Calculated properties

single gallium atom on the (110) face of copper; RPBE (remark: the same calculation in r2SCAN+rVV10 missed its lab check on barriers); hopping diffusion barrier E_hop along the lowest-barrier direction: 0.204 eV; hopping diffusion barrier along the second easiest direction: 0.667 eV; E_exch, barrier for swapping with a top-layer atom: 0.250 eV
single tin atom on the (100) face of tantalum; r²SCAN+rVV10 (remark: this method missed its lab check on barriers); hopping diffusion barrier E_hop along the lowest-barrier direction: 1.751 eV; E_exch, barrier for swapping with a top-layer atom: 2.257 eV